Computed values

compound; space group; system; method; result
FeAuF₆; #225; transition: Curie; PBE+U linear response, mean field; mean-field Curie temperature by linear response 906 K
MnNi₂Zn₂; #83; transition: Curie; r²SCAN linear response; "mean-field Curie temperature by linear response 702 K; Curie-Weiss temperature by linear response 701 K; magnon bandwidth by linear response 164 meV"
Li₅Ni₈Al₅O₁₈; #8; transition: Curie; r²SCAN+U linear response; mean-field Curie temperature by linear response 432 K
Fe₃Cr₅S₁₂; #1; transition: Curie; r²SCAN linear response; "mean-field Curie temperature by linear response 645 K; spin-wave stiffness by linear response 251 meV Å²"
Co₂FeSi; #225; transition: Curie; PBE linear response, mean field; mean-field Curie temperature by linear response 1487 K
Na₃Fe₂O₄; #20; transition: Curie; r²SCAN linear response, mean field; mean-field Curie temperature by linear response 714 K
Fe₃O₄ (triiron tetraoxide); #74; transition: Curie; PBE+U linear response, mean field; mean-field Curie temperature by linear response 849 K
Fe₃Pt; #166; transition: Curie; PBE linear response, mean field; mean-field Curie temperature by linear response 1635 K